CrFe2PtPd2 in C2/m by BEEF-vdW => DOS within ~0.4 eV of EF 1.122 states/eV per atom, spin polarisation near the Fermi level 7.46 %, maximum local spin moment 2.847 μB
Cu4Cd2Si2Te7Se in P1 by LDA (remark: doubtful: it includes the strain energy of another functional's geometry) => formation energy from the elements -0.06 eV/atom
(11-20)-oriented KBiSe2 surface in R3m, t_film = 6.3 Å by r²SCAN => surface energy 0.46 J m⁻²
Sr2SiO4 in I4/mmm by r²SCAN (remark: doubtful) => hole conductivity effective mass (directional harmonic mean) 1.116 m₀
hafnium germanate (HfGeO4) in C2/c by MVS => calculated widest DOS gap near the Fermi level EF 5.454 eV, calculated energy of the lowest unoccupied state relative to the highest occupied state 5.454 eV
wolframite-type indium orthovanadate, Zr_V center, site fraction 1/4 by r²SCAN (remark: doubtful) => calculated widest DOS gap near the Fermi level EF 1.567 eV
MoNiAu2 in P4mm by r²SCAN+rVV10 => formation energy from the elements 0.08 eV/atom
SrNi2Ge in R-3m by PET-OMat-S (machine-learned potential) => formation energy from the elements -0.41 eV/atom
Be6Hg2Mg3ZnTe12 in Cm by r²SCAN+SOC (remark: doubtful: it includes the strain energy of another functional's geometry) => formation energy from the elements -0.49 eV/atom
(010)-oriented Mg2Zn3SSe4 surface in Cm, t_film = 6.0 Å by PBEsol => electron affinity 3.53 eV
BaIrSnGe in P4/nmm by r²SCAN => formation energy from the elements -0.60 eV/atom
(010)-oriented LuH2O2Cl surface in P21/m, t_film = 3.5 Å by HSE12 => ionization potential (IP) 7.84 eV
SrMgPd2 in R-3m by PBEsol => second-order elastic constant C13 23.34 GPa, second-order elastic constant C33 68.11 GPa, second-order elastic constant C44 19.21 GPa, Poisson's ratio (Voigt–Reuss–Hill average) 0.270, speed of sound (longitudinal, polycrystalline) 3.712 km s⁻¹, transverse wave speed cT in a polycrystalline solid 2.084 km s⁻¹
Mg12AuIn3 in P4/mmm, Pb substituting for In (site 1 of 2), 1 in 6 by r²SCAN+SOC => substitution energy 0.08 eV
CaF2 in Fm-3m, Ru substituting for Ca, 1 in 8 by r²SCAN+rVV10 (remark: doubtful: the run may have ended in a false, metastable or unconverged electronic or spin state) => substitution energy 9.38 eV
Ir2Co, thin film exposing the (110) face, film thickness ~9 Å, {100}-oriented with respect to the parent cubic axes, Fe in place of the outermost Co by r²SCAN => DOS within ~0.2 eV of EF 1.210 states/eV per atom, spin polarisation near the Fermi level 9.74 %, maximum local spin moment 3.261 μB